Simulation summary

[GAM] Ca3Y (Cmmm), at 4 GPa: density of states within about 0.2 eV of the Fermi level = 1.658 states/eV per atom, mean Fermi velocity = 1.753 10⁵ m/s
[PBEsol] MoMnAs (P4̄3m, No. 215): formation energy = 0.0 eV/atom
[HSE06] AgAl₃In₂Se₈ (P4̄, No. 81): calculated smallest direct gap = 1.982 eV, median energy of the optical transitions = 6.416 eV
[r2SCAN] Mg₂ZrTiO₆ (R3, No. 146), +1% equibiaxial strain in (112̄0): median energy of the optical transitions = 7.662 eV, energy relative to the unstrained cell = 1.867 meV/atom, mean in-plane stress, positive in tension = 3.024 GPa
[r2SCAN] Cr2Co5Ni (I4/mmm): density of states within about 0.2 eV of the Fermi level = 1.248 states/eV per atom, spin polarisation near the Fermi level = 18.46 %, largest spin moment on one atom = 2.429 μB
[HSE06] MgV₂O₄ (I4₁/amd, No. 141), pressure: 10 GPa: magnetic moment = 0.0 μB/atom
[r2SCAN] Co₄Ag₃Al (Cm, No. 8), ISPIN = 1: lattice constant a = 8.950 Å, lattice constant b = 2.720 Å, lattice constant c = 9.073 Å, density = 9.232 g/cm³, mean distance to the nearest neighbour = 2.475 Å
[r2SCAN] Zr₂PtNiSi₂ (R3m, No. 160): electron effective mass = 1.48 m_e